First-principles data

an O vacancy near the interface of amorphous Al2O3 on monolayer WSe2 (4.1 Å into the amorphous Al2O3 from interface 1, at a site bonded to 4 Al) was studied in TASK (remark: one site in one model; one charge is only metastable; includes a wider rearrangement of the stack; not converged with the cell's size; an unsure charge correction; a lower structure may be missing; the same calculation in HSE06 missed its lab check), where its Et − EV (+2/+1, ML WSe2) equals 2.63 eV and its Et − EV (+2/0, ML WSe2) equals 2.01 eV.

Within HSE06+D3(BJ), interstitial oxygen near the interface between amorphous HfO2 and monolayer WSe2 (6.8 Å into the amorphous HfO2 from interface 2, bonded to 2 Hf + 1 O at charge 0, bonded to 3 Hf at charge -2) (remark: one site in one model; one charge is only metastable; its depth differs with its charge; this method missed its lab check) is found to have an Et − EV (0/-2, ML WSe2) of -0.25 eV, a (0/-2) defect level below EC of 1L WSe2 of 2.00 eV, a (0/-2) charge transition level above the VBM of amorphous HfO2 of 2.06 eV and a thermodynamic transition level (0/-2), energy below the conduction band minimum of amorphous HfO2 of 3.49 eV.